1. Li5SbO5 (space group C2/m): HSE06 hybrid DFT calculated band gap E$_{g}$ 5.07 eV
2. Y$_{4}$BCF$_{4}$ (space group P$\bar{3}$m1): r2SCAN meta-GGA calculated band gap E$_{g}$ 0.00 eV
3. CaCdGe$_{2}$O$_{6}$ (space group R3): HSE06 hybrid DFT calculated band gap E$_{g}$ 4.17 eV
4. CsCaBr3 (space group P63/mmc): r2SCAN+rVV10 calculated band gap E$_{g}$ 4.72 eV
5. LuCl$_{3}$ (space group Cmcm): HSE06 hybrid DFT calculated band gap E$_{g}$ 5.00 eV
6. MgGePCl$_{3}$ (space group Pm): HSE06 hybrid DFT calculated band gap E$_{g}$ 3.20 eV
7. BaCu$_{2}$Te$_{2}$ (space group Pnma): HSE06 hybrid DFT calculated band gap E$_{g}$ 1.28 eV
8. Na$_{2}$Sr(CO$_{3}$)$_{2}$ (space group P1): HSE06 hybrid DFT calculated band gap E$_{g}$ 6.05 eV
9. Nb$_{4}$CuSi (space group P4/mcc): r2SCAN meta-GGA calculated band gap E$_{g}$ 0.00 eV
10. stannite CZGS: HSE06 hybrid DFT calculated band gap E$_{g}$ 1.71 eV [expt.: band gap 2.25 eV (stannite, 300 K, direct)]
11. TlLa2CuTe4 (space group Cmcm): r2SCAN+rVV10 calculated band gap E$_{g}$ 0.91 eV
12. Ba$_{2}$SrWO$_{6}$ (space group Fm$\bar{3}$m): r2SCAN meta-GGA calculated band gap E$_{g}$ 3.26 eV